DFT results

Pb₃Sb₂O₈ [#12], +3% biaxial strain in the (001) plane by DD-PBE0 => calculated smallest valence-to-conduction band gap at the same k-point 3.469 eV
Ti₂TaAl [#123] by PBEsol => density of states N(E) averaged over approximately EF ± 0.2 eV 1.037 states/eV per atom, average band velocity magnitude at EF 3.356 10⁵ m/s, Hill shear modulus 55.00 GPa, Hill-averaged Young's modulus 145.1 GPa, stiffness matrix element C11 171.9 GPa, stiffness matrix element C12 135.5 GPa